Computed values

| compound | symmetry | system | method | remark | result |
|---|---|---|---|---|---|
| gaseous Mo(PH3) | - | name: (phosphine)molybdenum | ωB97X-D3(BJ) | a species has a lower, rearranged form | r(Mo-P) 2.664 Å |
| Cu | Fm-3m | Mo-P pair (Mo on Cu's site and P on Cu's site), 108-site supercell | r2SCAN | - | Mo–P distance in the lowest-energy configuration found 2.43 Å |